Calculated properties

Calculations on a Si atom (bonded to 4 Si at 2.33 to 2.47 Å; 4.1 Å from the defect's centre; 5.2 Å into the Si from the interface) at interstitial H (charge -1; 7.4 Å into the Si from the interface) in a stack of Si₄O₅N₂-covered Si(001) with PBEsol ΔSCF on HSE06 geometries (remark: atoms' shifts narrowly missed their lab check; one small model of the interface; the frozen core made Si's shifts 12% too large in test molecules) yield a core-level Si 2p binding-energy shift (relative to the mean line inside the Si without the defect) of -0.73 eV, an initial-state part of the Si 2p shift (relative to the mean line inside the Si without the defect) of -0.66 eV and a final-state (screening) part of the Si 2p shift (relative to the mean line inside the Si without the defect) of -0.07 eV.
With r2SCAN ΔSCF on HSE06 geometries, we obtain for a Si atom (bonded to 1 F at 1.61 Å and 3 Si at 2.33 to 2.37 Å; bonded to the added F; 0.6 Å into the Si from the interface) at a Si dangling bond (backed by three Si, a model of the Pb1 centre) with added F (charge 0; at the interface) in a stack of nitrided SiO₂ layer on (001)-oriented Si (remark: atoms' shifts narrowly missed their lab check; one small model of the interface; the frozen core made Si's shifts 12% too large in test molecules) a core-level Si 2p binding-energy shift (relative to the same atom without the defect) of 1.00 eV.
With HSE06 ΔSCF on r2SCAN geometries, we obtain for Cl at the C position adjacent to P at the C position (Cl_C–P_C) in 4H-SiC (4H polytype, charge 0, on the C site with 4 Si at 1.88 to 1.90 Å and the C site with 4 Si at 1.89 Å, atom: Si with 2 C at 1.81 Å, 1 P at 2.10 Å and 2 Si at 2.42 to 2.43 Å, 2.1 Å from the defect) (remark: such values missed their lab check; the frozen core may make Si's shifts 10 to 20% too large) a core-level Si 2p binding-energy shift (relative to the same site in the perfect crystal) of -1.28 eV and a core-level Si 2p binding-energy shift (relative to the mean over Si's sites in the perfect crystal) of -1.26 eV.
Calculations on a Si atom (bonded to 3 O at 1.61 to 1.63 Å and 1 Si at 2.36 Å; 1.2 Å from the defect's centre; 4.2 Å into the amorphous SiO2 from the interface at the C face (000-1) of 4H-SiC) at an O vacancy (charge 0; 3.4 Å into the amorphous SiO2 from the interface at the C face (000-1) of 4H-SiC) in a stack of SiO₂/4H-SiC structure (polar faces) after nitridation with HSE06 ΔSCF (remark: atoms' shifts narrowly missed their lab check; one small model of the interface; the frozen core made Si's shifts 12% too large in test molecules; includes this model's interface dipole) yield a core-level Si 2p binding-energy shift (relative to the mean line inside the 4H-SiC without the defect) of 1.76 eV.
With r2SCAN ΔSCF, we obtain for antisite N on the O sublattice adjacent to antisite N on the O sublattice (N_O–N_O) in Si₂N₂O (Cmc2₁) (charge +2, atom: Si with 4 N at 1.68 to 1.95 Å, 1.9 Å from the defect) (remark: such values missed their lab check; the frozen core may make Si's shifts 10 to 20% too large; less sure, as charge may have moved towards the hole) a core-level Si 2p binding-energy shift (relative to the perfect crystal) of 1.46 eV and a final-state (screening) part of the Si 2p shift (relative to the perfect crystal) of -0.30 eV.
Calculations on a Si atom (bonded to 3 O at 1.63 to 1.66 Å and 1 Si at 2.56 Å; 1.4 Å from the defect's centre; 3.2 Å into the amorphous SiO2 from the interface) at an O vacancy (charge 0; 2.2 Å into the amorphous SiO2 from the interface) in a stack of SiO₂-capped Si₀.₅Ge₀.₅(001) pseudomorphically strained to silicon with HSE06 ΔSCF (remark: atoms' shifts narrowly missed their lab check; one small model of the interface; the alloy is an ordered stand-in; the frozen core made Si's shifts 12% too large in test molecules; includes this model's interface dipole) yield a core-level Si 2p binding-energy shift (relative to the mean line inside the Si0.5Ge0.5 without the defect) of 3.73 eV.
With r2SCAN ΔSCF on HSE06 geometries, we obtain for a Si atom (bonded to 4 Si at 2.34 to 2.38 Å; 2.7 Å from the defect's centre; 1.8 Å into the Si from the Si/SiO2 interface at the channel's upper face) at interstitial H (charge -1; 0.9 Å into the Si from the Si/SiO2 interface at the channel's upper face) in a stack of HfO₂/SiO₂/Si(001) (remark: atoms' shifts narrowly missed their lab check; one small model of the interface; the frozen core made Si's shifts 12% too large in test molecules) a core-level Si 2p binding-energy shift (relative to the mean line inside the Si without the defect) of -0.86 eV.